Computed values

| formula | symmetry | system | theory | remark | result |
|---|---|---|---|---|---|
| Ti2WTa3C6 | P-3m1 | under uniaxial strain of -1% in the [11-20] direction | MACE-MPA-0 (machine-learned potential) | - | volume 11 Å³ per atom |
| Rb4IrS4 | C2/m | - | HISS | not the ground state | shear modulus (Hill average) 9.55 GPa; Young's modulus (Hill average) 24.64 GPa; largest spin moment on one atom 1.585 μB; Poisson's ratio (Hill average) 0.289; longitudinal speed of sound in a polycrystal 2.913 km/s; transverse speed of sound in a polycrystal 1.586 km/s |
| ThCuPO | P4/nmm | +2% biaxial strain in the (110) plane | r2SCAN meta-GGA | - | volume 16 Å³ per atom |
| Hf2MoSiC4 | P3m1 | P3m1 order with 40% unlike pairs | r2SCAN meta-GGA | - | density of states within about 0.4 eV of the Fermi level 0.279 states/eV per atom |
| B7NSb6 | I-4m2 | - | DFT-LDA | - | density of states within about 0.4 eV of the Fermi level 0.068 states/eV per atom |
| Zr4AsSe5 | C2/m | (001) biaxial strain, ε = +2.4% | v2-sregTM | - | density of states within about 0.2 eV of the Fermi level 0.432 states/eV per atom |
| B2Al2P3Sb | Cm | - | r2SCAN meta-GGA | - | volume 18 Å³ per atom |
| NiCo9Ta2 | P4/mmm | - | DFT (PBEsol) | - | lowest optical phonon at the zone centre (negative if imaginary) 102.6 cm⁻¹ |
| Ni5Ti | C2/m | - | optB86b-vdW | - | density of states within about 0.2 eV of the Fermi level 1.035 states/eV per atom |
| ZnMgSSe | P2/m | P = 6 GPa | DFT (PBEsol) | - | density of states within about 0.2 eV of the Fermi level 0.163 states/eV per atom |
| Ge4SeTe3 | Pm | under uniaxial strain of +0.8% in the [100] direction | HSE12s | - | computed band gap 0.4 eV |
| In3PAsSb | Pm | - | SCAN | doubtful: it includes the strain energy of another functional's geometry | formation energy -0.2 eV per atom |
| Hf2Pr2O5S2 | I4/mmm | - | DFT (PBEsol) | - | volume 17 Å³ per atom |
| NbGa4O8 | C2/m | - | N12 | - | density of states within about 0.4 eV of the Fermi level 0.149 states/eV per atom |
| AlNi5Se2 | I4/mmm | - | r2SCAN+rVV10 | - | formation energy -0.4 eV per atom |
| FeLiBr2I2 | C2 | (001) biaxial strain, ε = -1.5% | r2SCAN meta-GGA | - | largest spin moment on one atom 3.799 μB; energy relative to the unstrained cell 0.838 meV/atom; mean in-plane stress, positive in tension -0.255 GPa |